We ran rev-vdW-DF2 on a single In dopant replacing a host atom 1.8 Å under the Cu(100) surface and found that its height h of In above the top atoms of the bare surface is -1.65 Å, its In off-centering distance is 0.10 Å, its nearest-neighbor In–Cu distance is 2.61 Å, its Bader charge on In is 0.40 e and its max. host atom displacement is 0.20 Å.